Calculations on the reaction Ru(cod)(CO)3(g) + 2 HCHO(g) → Ru(s) + 4 C2H2(g) + 5 CO(g) + 4 H2(g) (cod: 1,5-cyclooctadiene) with ωB97M-V with measured sublimation enthalpies (remark: this method missed its lab check) yield a ΔH_298K for the reaction of 9.89 eV. Calculations on the reaction 1/2 [IrCl3]2(g) + 3/2 SiH(CH3)3(g) → Ir(s) + 3/2 SiCl(CH3)3(g) + 3/2 HCl(g) with ωB97M(2) with measured sublimation enthalpies (remark: the same calculation in ωB97M-V missed its lab check) yield a ΔH_298K for the reaction of -3.48 eV. Calculations on the reaction MoO2Br2(g) + CH3OH(g) → Mo(s) + HCHO(g) + O2(g) + 2 HBr(g) with ωB97M-V with measured sublimation enthalpies (remark: this method missed its lab check) yield a ΔH_298K for the reaction of 4.83 eV. With ωB97M(2) with measured sublimation enthalpies and rev-vdW-DF2's formation energy of the solid, we obtain for the reaction TaCp(CO)4(g) + 3 Al(CH3)3(g) + 28/11 H2(g) → Al3Ta(s) + CpH(g) + 27/22 C2H4(g) + 4 CO(g) + 72/11 CH4(g) (remark: the same calculation in ωB97M-V missed its lab check) a ΔH_298K for the reaction of -0.75 eV. Calculations on the reaction Rh(acac)(CO)2(g) + 6 HCOOH(g) → Rh(s) + 13 CO(g) + 13/2 H2(g) + 3 H2O(g) (acac: acetylacetonate) with ωB97M(2) with measured sublimation enthalpies (remark: the same calculation in ωB97M-V missed its lab check) yield a ΔH_298K for the reaction of 8.23 eV. Calculations on 2 IrF6 (g) + 15 AlH(CH3)2 (g) → Ir2Al9 (s) + 6 Al(CH3)F2 (g) + 9 CH3 (g) + 15 CH4 (g) with ωB97M-V with measured sublimation enthalpies and rev-vdW-DF2's formation energy of the solid (remark: this method missed its lab check) yield a ΔH_298K for the reaction of -35.85 eV.